{"formula": "Si(111) covered by 1 ML Cl (one per top Si atom)", "case": "etch step (*Si)2SiCl2 + H(g) → (*Si)SiHCl2 + *Si• (H• breaking the Si-Si back bond; once the site has reacted with 1 Cl2), 1.15 nm² cell", "xc": "RPBE//r²SCAN+rVV10", "remark": "r2SCAN+rVV10 missed its lab check on barriers; an adsorbed atom starts beneath the surface; includes the strain of a crowded layer; semilocal DFT tends to lower or remove radicals' barriers; the path was followed in a higher electronic state", "energy barrier from the adsorbed state [eV]": 0.31, "apparent activation barrier relative to the separated reactants [eV]": 0.37, "largest cumulative energy rise between any state and a later one on the reaction pathway [eV]": 0.37}
{"formula": "bare Ge(100) surface with buckled (asymmetric) dimers ordered p(2×2)", "case": "reaction SiH(NMe2)3 → SiH(NMe2)2* + NMe2* (dissociative adsorption), 1.28 nm² cell", "xc": "HSE06-D3(BJ)//r²SCAN+rVV10", "remark": "r2SCAN+rVV10 missed its lab check on barriers; a higher saddle may lie on the way", "energy barrier measured from the adsorbed state [eV]": 0.98, "relative energy of the transition state (zero = separated reactants) [eV]": -0.66, "reverse reaction barrier [eV]": 0.77, "max(E_j − E_i) over all states i and later states j of the reaction path [eV]": 0.98}
{"formula": "otherwise H-passivated Si(110) surface", "case": "reaction SnCl3* + H* → SnCl2* + HCl(g) (elimination from an adsorbed fragment; the group's Cl leaves with the other site's H, and its Sn atom bonds to that site) at two bonded surface atoms (Ge-SnCl3 and Ge-H), 1.25 nm² cell", "xc": "HSE06-D3(BJ)//r²SCAN+rVV10", "remark": "not checked against measurements; no saddle was found", "activation energy E_a [eV]": 2.12, "overall ΔE‡ including the desorption step (greatest rise from any state to any that follows it) [eV]": 2.12}
{"formula": "H:GaP(001)-2×2", "case": "reaction Mg(C5H5)2(g) + H* → MgC5H5* + C5H6(g) (exchange with a surface group; the molecule's C atom bonds to the surface group's H atom, and the rest of the molecule stays on the surface) at a surface P atom, one H on each dimer, 1.18 nm² cell", "xc": "r²SCAN+rVV10", "remark": "not checked against measurements", "energy barrier measured from the adsorbed state [eV]": 0.73, "relative energy of the transition state (zero = separated reactants) [eV]": 0.00, "reverse barrier from the adsorbed products [eV]": 0.12, "E_a,overall incl. desorption (largest energy increase from any state to a later one) [eV]": 0.89}